r²SCAN run on hexagonal Mn3Ge, uniaxial strain ∥ [0001]: -0.75% finished: mean transverse strain = 0.107 %